Calculated properties

formula, symmetry, functional, result
Ca₂Ir₂InSn₃ intermetallic, No. 8, r2SCAN meta-GGA, imaginary part of the dielectric constant due to interband transitions at 3 eV 12; imaginary part of the dielectric constant due to interband transitions at 5 eV 8.2
3R-tantalum carbosulfide, -, r2SCAN+rVV10, imaginary part of the dielectric constant due to interband transitions at 0.5 eV 56; imaginary part of the dielectric constant due to interband transitions at 0.75 eV 23; imaginary part of the dielectric constant due to interband transitions at 1 eV 6.5; imaginary part of the dielectric constant due to interband transitions at 1.25 eV 3.1; imaginary part of the dielectric constant due to interband transitions at 1.5 eV 2.5; imaginary part of the dielectric constant due to interband transitions at 2 eV 2.6
Fe₂CoNi₃ intermetallic, No. 65, r2SCAN meta-GGA, imaginary part of the dielectric constant due to interband transitions at 0.5 eV 20; imaginary part of the dielectric constant due to interband transitions at 0.75 eV 22; imaginary part of the dielectric constant due to interband transitions at 1 eV 20; imaginary part of the dielectric constant due to interband transitions at 1.25 eV 22; imaginary part of the dielectric constant due to interband transitions at 1.5 eV 26; imaginary part of the dielectric constant due to interband transitions at 2 eV 30
Pt₄Sn₅ intermetallic, No. 194, r2SCAN meta-GGA, imaginary part of the dielectric constant due to interband transitions at 3 eV 14; imaginary part of the dielectric constant due to interband transitions at 5 eV 8.2
CoRh₂Zn intermetallic, No. 225, r2SCAN meta-GGA, imaginary part of the dielectric constant due to interband transitions at 3 eV 13; imaginary part of the dielectric constant due to interband transitions at 5 eV 5.4
LaCu₂Ga₂ intermetallic, No. 139, r2SCAN meta-GGA, imaginary part of the dielectric constant due to interband transitions at 3 eV 9.6; imaginary part of the dielectric constant due to interband transitions at 5 eV 8.6
SnTi₄P₂S, No. 187, r2SCAN meta-GGA, imaginary part of the dielectric constant due to interband transitions at 3 eV 12; imaginary part of the dielectric constant due to interband transitions at 5 eV 9.0
Y₂ScPd intermetallic, No. 123, r2SCAN meta-GGA, imaginary part of the dielectric constant due to interband transitions at 3 eV 7.4; imaginary part of the dielectric constant due to interband transitions at 5 eV 6.2
Y₂RhCu intermetallic, No. 38, r2SCAN meta-GGA, imaginary part of the dielectric constant due to interband transitions at 0.5 eV 39; imaginary part of the dielectric constant due to interband transitions at 0.75 eV 41; imaginary part of the dielectric constant due to interband transitions at 1 eV 28; imaginary part of the dielectric constant due to interband transitions at 1.25 eV 34; imaginary part of the dielectric constant due to interband transitions at 1.5 eV 22; imaginary part of the dielectric constant due to interband transitions at 2 eV 16
Sc₂ZrNi₃ intermetallic, No. 65, r2SCAN meta-GGA, imaginary part of the dielectric constant due to interband transitions at 3 eV 12; imaginary part of the dielectric constant due to interband transitions at 5 eV 11
NiPdIn₂ intermetallic, No. 225, r2SCAN meta-GGA, imaginary part of the dielectric constant due to interband transitions at 0.5 eV 1.7; imaginary part of the dielectric constant due to interband transitions at 0.75 eV 1.2; imaginary part of the dielectric constant due to interband transitions at 1 eV 0.88; imaginary part of the dielectric constant due to interband transitions at 1.25 eV 2.5; imaginary part of the dielectric constant due to interband transitions at 1.5 eV 5.2; imaginary part of the dielectric constant due to interband transitions at 2 eV 13
lanthanum nickel phosphide La₂NiP, No. 63, r2SCAN+rVV10, imaginary part of the dielectric constant due to interband transitions at 3 eV 9.7; imaginary part of the dielectric constant due to interband transitions at 5 eV 5.9